Calculated properties

SG4 run on CuAgMoTe4 (P222) (remark: doubtful: it includes the strain energy of another functional's geometry) finished: formation energy referenced to the P-42m phases of Cu2MoTe4 and Ag2MoTe4 = -0.463 meV per atom
r2SCAN meta-GGA run on CuGa4Al (I4/mcm), Cu_i⁰, 24-atom cell finished: DOS near EF (about ±0.4 eV) = 0.299 states/eV per atom
DFT (PBEsol) run on V2O3 (R-3), (11-20) surface, 9.5 Å film (remark: doubtful) finished: spin polarization near EF = 37.94 %
rev-vdW-DF2 run on SnPb5O8 (P-1) finished: E_f = -1.30 eV/atom